First-principles data

Formula & Space group & System & Theory & DOS within ~0.4 eV of E$_F$ [states/eV per atom] & Largest on-site spin moment [μ_B] & Maximum absolute local orbital moment [μ_B] \\
\hline
RuIr$_2$Co & Pmmm & spins parallel & PBEsol+SOC & 1.136 & 0.946 & 0.058 \\